We ran DFT (PBE) on Nb<sub>2</sub>TiVO<sub>8</sub> in Cmm2, No. 35 and found that its calculated band-gap energy is 0.00 eV.

When Sn<sub>3</sub>SeO<sub>6</sub> in P-1, No. 2 (+1.6% biaxial strain in the (001) plane) is calculated with HSE06@PBE, the calculated band-gap energy is 2.72 eV.

We ran PW91 on a two-dimensional (2D) nanosheet of BaBrI (remark: doubtful) and found that its hole effective mass (harmonic mean over directions) is 1.202 m_0.

When K4PtNi in R-3m is calculated with LDA (VWN), the highest spin moment of any atom is 0.132 μB.

We ran hybrid DFT (HSE06) on SrPbZr<sub>2</sub>O<sub>6</sub> in Pmm2, No. 25 (+0.8% biaxial strain in the (010) plane) and found that its calculated band-gap energy is 4.71 eV.

We ran DFT-LDA on ordered Cd<sub>0.8</sub>Zn<sub>0.2</sub>S in Imm2, No. 44 and found that its calculated band-gap energy is 0.89 eV.

We ran DFT (PBEsol) on In2PAs in P3m1 and found that its c<sub>44</sub> is 23.54 GPa, its Poisson's ratio from the Hill-averaged bulk and shear moduli is 0.296, its estimated Vickers hardness (empirical correlation) is 4.290 GPa, its longitudinal wave speed c<sub>L</sub> in a polycrystal is 4.342 km/s, its transverse sound velocity v<sub>t</sub> of the polycrystalline aggregate is 2.335 km/s and its Θ<sub>D</sub> (elastic) is 259.6 K.

When Ga<sub>4</sub>Ge in R-3m, No. 166 is calculated with hybrid DFT (HSE06), the calculated band-gap energy is 0.49 eV.

In experiments on NbC (Fm-3m), the bulk modulus is 320 GPa (298 K, isothermal). We ran DFT-LDA on rock-salt NbC and found that its bulk modulus B<sub>0</sub> is 336 GPa.

In experiments on SiO2 (P63/mmc), a = 5.046, c = 8.256 Å (tridymite) and the density is 2.19 g/cm³ (high tridymite (hexagonal, Z = 4), above 420 C, crystallographic). We ran DFT (r2SCAN) on beta-tridymite SiO<sub>2</sub> in P6<sub>3</sub>/mmc, No. 194 and found that its cell parameter a is 5.236 Å, its cell parameter along the c axis is 8.541 Å, its ρ<sub>calc</sub> is 1.968 g cm⁻³, its mean distance to the closest neighbouring atom is 1.603 Å, its shortest O–neighbor distance in the first coordination shell is 1.602 Å and its distance from oxygen to the furthest atom in its first coordination sphere is 1.603 Å.

We ran DFT (PBE) on SnPbSeTe in P4/mmm and found that its V/N is 31.8 Å^3/atom.

When Eu2Ag2Pb in P42/mnm is calculated with PBE+U, the cell parameter a is 8.352 Å and the cell parameter along the c axis is 8.376 Å.